Calculated properties

r2SCAN ΔSCF run on a-InGaO (In:Ga = 2:1), metal with a share of the trapped electrons at an O vacancy (charge 0) (remark: not checked against measurements; a learned potential made the glass; some sites may ionize in a larger cell; some sites include a lasting rearrangement of the glass) finished: ΔE_B(In 3d) relative to the In average in the defect-free film (mean of 10 sites where the atom is In) = -0.39 eV, ΔE_B(In 3d) relative to the In average in the defect-free film (minimum of 10 In sites) = -0.75 eV, In 3d chemical shift with respect to the average In 3d binding energy in the defect-free film, highest of 10 sites where that atom is indium = 0.03 eV, dispersion (1 s.d.) of indium 3d core-level shifts among the 10 such sites occupied by indium = 0.26 eV, In 3d core-level shift (CLS) averaged over the 5 sites with 4 O as bonded neighbours and referenced to the mean In binding energy in the defect-free film = -0.45 eV, In 3d core-level shift (CLS) averaged over the 4 sites with 5 O as bonded neighbours and referenced to the mean In binding energy in the defect-free film = -0.38 eV
rev-vdW-DF2 run on WCl6/NiAl(110) adsorption system with a bare substrate, molecular adsorption, coverage 1.08 nm⁻² (remark: the same calculation in r2SCAN+rVV10 missed its lab check; partly dissociated, with a bond stretched by over 18%; at best metastable, as a reacted form is lower in r2SCAN+rVV10) finished: binding energy to the surface (negative if bound) = -2.34 eV
scalar-relativistic MP2 run on isolated Be⁰–Rb⁰ atom pair, lowest state found, E(AB) − E(A) − E(B) (remark: not checked against measurements) finished: interaction energy at a separation of 0.35 Å = 934.7 eV, interaction energy at a separation of 0.4 Å = 676.2 eV, interaction energy at a separation of 0.45 Å = 495.5 eV, interaction energy at a separation of 0.5 Å = 370.2 eV, interaction energy at a separation of 0.6 Å = 220.2 eV, interaction energy at a separation of 0.7 Å = 141.4 eV
scalar-relativistic MP2 run on isolated Ti⁰–Ge⁰ atom pair, lowest state found, E(AB) − E(A) − E(B) (remark: not checked against measurements) finished: interaction energy at a separation of 1.2 Å = 41.77 eV, interaction energy at a separation of 1.5 Å = 10.69 eV, interaction energy at a separation of 1.6 Å = 6.330 eV, interaction energy at a separation of 1.8 Å = 1.865 eV, interaction energy at a separation of 2 Å = -1.863 eV, interaction energy at a separation of 2.2 Å = -1.176 eV
r2SCAN+rVV10 run on SiH3(NEt2) adsorbed on hydroxylated monoclinic ZrO2(-111), with 4.5 bridging OH per nm², coverage 0.75 per nm², intact (remark: not checked against measurements; a bond of the surface opens) finished: binding energy to the surface (negative if bound) = -1.91 eV
optB88-vdW//rev-vdW-DF2 run on the reaction CO2* → CO* + O* on Si-terminated NbSi2(10-12) (remark: not checked against measurements; the surface itself rearranges) finished: surface reaction energy ΔE, each adsorbate in its own cell = -1.57 eV
r2SCAN+rVV10 run on amorphous HfO2 with 6.7 OH per nm², reaction O-H* + APTES → O-Si(OEt)2(C3H8N)* + EtOH (APTES = (3-aminopropyl)triethoxysilane), 1.19 nm² cell (remark: not checked against measurements; one patch of a glass that a learned potential made) finished: reaction energy with the products still adsorbed, referenced to the separated reactants = -2.29 eV, ΔE_rxn (separated reactants → separated products) = -1.64 eV, energy cost of desorbing the volatile by-product = 0.66 eV
ωB97M-V//ωB97X-D3(BJ) run on gas-phase dissociation AlMe2Cl⁺ → AlMe2⁺ + Cl (remark: not checked against measurements) finished: energy change on dissociation at 0 K = 1.86 eV
B2GP-PLYP-D3(BJ)//ωB97X-D3(BJ) run on gas-phase dissociative electron attachment e⁻ + IrCp(C2Me2) → Ir(C2Me2) + Cp⁻, C2Me2: 2-butyne (remark: not checked against measurements) finished: thermochemical reaction threshold ΔE(0 K) = 3.23 eV
a collision-limit estimate on r2SCAN-D4//PBE0-D3(BJ) run on gas-phase reaction Ir(thd)3 → Ir(thd)2 + thd, thd: 2,2,6,6-tetramethyl-3,5-heptanedionato (remark: not checked against measurements) finished: log10 k_∞ (s⁻¹), upper bound, 200 °C = -13.9, log10 k_∞ (s⁻¹), upper bound, 300 °C = -7.4, log10 k_∞ (s⁻¹), upper bound, 400 °C = -2.9
rev-vdW-DF2//r2SCAN+rVV10 run on clean (110) surface of tungsten, pentanenitrile adsorbed, surface cell area 1.13 nm² (remark: this method missed its lab check on desorption) finished: adsorption energy for molecular (undissociated) adsorption, negative if favorable = -3.66 eV
rev-vdW-DF2 run on formation of surface-bound ethylcyclopentadienyl and SiI2 from adsorbed cyclo[C(CH2CH3)(SiI2)CHCHCHCH] on the mixed Ni–Si termination of NiSi(111) (remark: not checked against measurements; the surface itself rearranges; a bond is so stretched that an adsorbate may be little more than its pieces) finished: surface reaction energy ΔE, each adsorbate in its own cell = -0.64 eV
CCSD(T)//PBE0-D3(BJ) run on gas-phase reaction SnMe2F2 → SnMeF2 + Me finished: bond dissociation enthalpy (BDE) at 298 K = 293.3 kJ mol⁻¹
B3LYP-D4/C-PCM run on aqueous SiH-Si at a corner of a ten-atom cage cut from silicon and capped with H, as on a (111) face, bond at the dash intact, prior to any attack finished: Si–Si distance to the leaving group = 2.347 Å
transition-state theory on r2SCAN+rVV10 run on fluorosilicate glass (SiOF) with 7% F (modelled as Si36F8O68), reaction Si-O + NH3 → Si-NH2 + H-O of one molecule with one Si-O bond, at one 1.62 Å bond picked as typical, with the attacked Si bonded to 4 O, and the leaving O to 2 Si at an angle of 150° to the bond (remark: not checked against measurements; the glass is a bond-switching model; no tunnelling or back reaction) finished: log10 of the frequency factor in s⁻¹ at 25 °C, zero-point term included = 11.5, log10(k/s⁻¹) at 400 °C, with the molecule already next to the bond = -3.0, lg r at 400 °C (reaction frequency r per bond in s⁻¹, gas uptake equilibrated at 1 bar) = -7.0, log10 of the frequency factor in s⁻¹ at 400 °C, zero-point term included = 11.0, log10(k/s⁻¹) at 900 °C, with the molecule already next to the bond = 2.8, lg r at 900 °C (reaction frequency r per bond in s⁻¹, gas uptake equilibrated at 1 bar) = -2.0
r2SCAN+rVV10 run on wurtzite-type Al0.75Sc0.25N doped with calcium on 2.08% of the cation sites and oxygen on 2.08% of the anion sites, zero pressure, one Al35Sc12CaN47O SQS finished: longitudinal acoustic velocity along c (open circuit) = 9.29 km s⁻¹
PBEsol run on polar orthorhombic (Pca21) HfO2 with Gd on 6.25% of the cation sites and compensating vacancies on 1.56% of the O sites, (001) film at -1% biaxial strain, one quasi-random Hf30Gd2O63 cell, single domain, axis 1 the long one and 3 along the polarization as counted from fluorite (remark: not checked against measurements) finished: e33 piezoelectric coefficient = -1.07 C m⁻², e31 piezoelectric coefficient = -0.98 C m⁻², e32 piezoelectric coefficient = -1.37 C m⁻², e15 piezoelectric coefficient = -0.08 C m⁻², e24 piezoelectric coefficient = 0.72 C m⁻²
r2SCAN + one-dimensional multiphonon theory with HSE06 coupling run on 4H-carborundum, silver in an interstitial position (Ag_i), total magnetic moment 1 μB for q = 0 and 0 μB for q = -1, metastable configuration at q = -1 (remark: one charge is never the lowest (negative U); such values missed their lab check badly, and real capture can be far faster) finished: direct MPE electron capture cross section at 300 K (initial charge 0) = 1.1e-14 cm²
B3LYP-D4/C-PCM run on fourth intermediate in the aqueous cleavage of the Si-N bond of SiH(NH2)2-NHSiH3 (a cluster model of hydrogen-rich nitride or polysilazane) by H3PO4, 3 further explicit waters, etchant at 1 mol/L, associative path; at this point: adduct finished: Si-N bond distance (bond to the leaving group) = 1.986 Å
LC-ωPBE-D3(BJ)/SMD//B3LYP-D4 run on aqueous cleavage of the Ge-Ge bond of GeH2(GeH3)-GeH3 (a cluster model of germanium) by F⁻ with NH4⁺, direct reaction with 1 M pre-associated etchant without forming an adduct, 3 extra explicit solvent waters (remark: this method missed its lab check) finished: free energy of the pre-reaction complex with respect to the isolated reactants at 25 °C = 21.1 kJ mol⁻¹, Gibbs energy of the first intermediate relative to the separated reactants (with the bond broken and a new group on the center, 25 °C) = 157.6 kJ/mol, Gibbs free energy change at 25 °C from the separated reactants to the second intermediate, with the bond broken and a new group bonded to the central atom = 157.1 kJ mol⁻¹, free energy of the third activated complex (H transfer) relative to the sum of the individual reactant free energies at 25 °C = 165.1 kJ mol⁻¹, Gibbs free energy change from the separated reactants to the product complex at 25 °C = 70.3 kJ mol⁻¹
rev-vdW-DF2 run on single F adatom on a freestanding 1T-ZrS2 monolayer (remark: the same atoms are lower as another defect; such values missed their lab check) finished: (+/−) thermodynamic transition level above the valence band edge = -0.11 eV, (+/−) thermodynamic transition level below the conduction band edge = 1.25 eV, vacuum-referenced (+1/-1) charge transition level = -6.70 eV
PBE0-D3(BJ)//ωB97X-D3(BJ) run on gaseous ZrI, name: zirconium monoiodide (remark: not checked against measurements; a ground state's spin is unsure) finished: ionization energy (adiabatic) = 6.51 eV, adiabatic electron affinity EA_ad = 1.05 eV
ωB97M-V//ωB97X-D3(BJ) run on formation of the OH⁻ fragment ion from gas-phase AlH(OH)2⁻ by neutral loss of AlH(OH) (remark: not checked against measurements; the ion is at best metastable) finished: energy change on dissociation at 0 K = 3.73 eV
ωB97M-V//ωB97X-D3(BJ) run on gaseous P(OEt), name: ethoxophosphorus finished: P 3p character of the orbital vacated on vertical ionization = 79 %, O 2p character of the orbital vacated on vertical ionization = 18 %, RMS radius of the orbital vacated by vertical ionization = 1.5 Å
r2SCAN on PBEsol geometries run on hexagonal Pd2Si (dipalladium silicide) (P-62m, no. 189), randomly placed Pd vacancies, c = 3.2/100 per lattice site, or 5% relative to Pd sites only finished: Fermi-level DOS per atom = 0.19 states/(eV atom)
HSE06 ΔSCF run on Si3N4/Si(001) interface, N atom (bonded to 3 Si at 1.74 to 1.76 Å; 5.9 Å from the defect's centre; 0.8 Å into the amorphous Si3N4 from the interface) at a Si vacancy with added 2 H (charge 0; 4.3 Å into the Si from the interface) in a stack (remark: atoms' shifts narrowly missed their lab check; one small model of the interface) finished: N 1s chemical shift from the average binding energy in the bulk-like region of the amorphous Si3N4 in the absence of the defect = -0.21 eV
RPBE//r2SCAN+rVV10 run on platinum (111) surface, bare before adsorption, with 30.0 × 10¹⁴ O atoms/cm² adsorbed, 0.80 nm² supercell (remark: a rebuilt layer, which a real surface needn't reach; r2SCAN+rVV10 missed its lab check on level shifts; r2SCAN+rVV10's magnetism here may be an artefact) finished: vacuum level relative to the Fermi level = 5.53 eV, Φ(modified) − Φ(unmodified) = 0.03 eV
r2SCAN run on a-GaZnO (Ga:Zn = 1:1), O atom (bonded to 1 Ga and 3 Zn; to 1 Ga and 2 Zn without the defect; 2.30 Å from the defect) at an O vacancy (charge +2; the missing O was bonded to 1 Ga and 3 Zn; nearest metals Ga at 2.1 Å, Zn at 2.2 Å, Zn at 2.2 Å, Zn at 2.2 Å and Ga at 3.0 Å) (remark: not checked against measurements; a learned potential made the glass; includes a lasting rearrangement of the glass; without the cell's charged background, about 0.2 eV higher per unit of positive charge; with the core hole its sign may differ) finished: O 1s binding energy shift without final-state effects, relative to the O average in the defect-free film = 0.29 eV, O 1s binding energy shift in the initial-state approximation, relative to the same atom without the defect = 0.56 eV
harmonic transition-state theory on RPBE//rev-vdW-DF2 run on the reaction Sc(C2H5)Cl2* + H* → ScCl2* + C2H6* on Al/Sc-terminated Al3Sc(111) finished: common logarithm of the rate constant of the forward reaction in s⁻¹ per site, at 200 °C and unit coverages = 1.5, common logarithm of the rate constant of the forward reaction in s⁻¹ per site, at 300 °C and unit coverages = 3.7, common logarithm of the rate constant of the forward reaction in s⁻¹ per site, at 400 °C and unit coverages = 5.2, lg(k_rev/s⁻¹) at 300 °C, site-normalised, unit coverages = 0.5
ωB97M-V//ωB97X-D3(BJ) run on gaseous CrCl4⁺, cation of: chromium tetrachloride finished: ground state multiplicity M = 2
scalar-relativistic r2SCAN run on isolated Li⁰–Os⁰ atom pair, lowest state found, φ defined by V(r) = (Z_1Z_2e²/4πε_0r)φ(r) (remark: not checked against measurements; lacks spin-orbit coupling, which matters here) finished: φ(r = 0.7 Å) = 0.0259, φ(r = 0.8 Å) = 0.0178, φ(r = 0.9 Å) = 0.0121, φ(r = 1 Å) = 0.00823, φ(r = 1.1 Å) = 0.00561, φ(r = 1.2 Å) = 0.00391
PBEsol run on polar orthorhombic (Pca21) Hf0.5Zr0.5O2 with Mg on 3.12% of the cation sites and compensating vacancies on 1.56% of the O sites, (111) film at -2% biaxial strain, one quasi-random Zr16Hf15MgO63 cell, single domain, axis 1 the long one and 3 along the polarization as counted from fluorite (remark: not checked against measurements) finished: effective d33 of a film clamped by its substrate, along the film normal = -3.19 pm/V